Calculations on the reaction H2O(g) → OH* + H* (dissociative adsorption) at two neighbouring top atoms (bare C and bare C) on otherwise H-covered 4H-SiC(000-1) (0.98 nm² cell) with RPBE//r²SCAN+rVV10 (remark: not checked against measurements) yield an adsorption energy before reaction (negative if bound) of -0.09 eV and a reaction energy (from the separated reactants to the product) of -2.36 eV.

Calculations on the metal atom (of those within 4 Å) whose 1s level changes most at interstitial H (charge +1) in a-InGaZnO (In:Ga:Zn = 3:1:2) with r²SCAN ΔSCF (remark: not checked against measurements; a learned potential made the glass; some sites aren't minima in HSE06; some sites include a lasting rearrangement of the glass) yield a scatter (1σ) of the core-level Ga 2p binding-energy shift (over 7 sites where that is Ga) of 0.35 eV and a scatter (1σ) of the core-level In 3d binding-energy shift (over 11 sites where that is In) of 0.25 eV.

With PBEsol on HSE06 geometries, we obtain for a vacancy–gallium defect pair (V_O–Ga_Zr) in monoclinic zirconium dioxide (charge 0, spin 1/2, on the O site with 3 Zr at a mean 2.09 Å, about C1 symmetry, nucleus: Zr with 6 O at 2.04 to 2.28 Å, 3.48 Å from the atom with the most spin) (remark: not checked against measurements; this charge is never the stable one) a quadrupole coupling eQVzz/h of ⁹¹Zr of -53.1 MHz.

Calculations on an O atom (bonded to 2 In and 1 Zn; 3.07 Å from the defect) at an O vacancy holding one H (charge -1; as H on metal; the missing O was bonded to 3 In and 1 Zn; nearest metals In at 1.9 Å, Zn at 2.2 Å, In at 2.3 Å, In at 2.5 Å and Ga at 3.2 Å) in amorphous In-Ga-Zn oxide (In:Ga:Zn = 4:1:1) with r2SCAN (remark: not checked against measurements; a learned potential made the glass; it may ionize in a larger cell; metals trap two of the electrons, and in HSE06 such forms are almost never as stable as charge +1; without the cell's charged background, about 0.2 eV higher per unit of positive charge; with the core hole its sign may differ) yield an initial-state O 1s binding-energy shift (relative to its element's mean in the defect-free film) of -0.66 eV and an initial-state O 1s binding-energy shift (relative to the same atom without the defect) of 0.11 eV.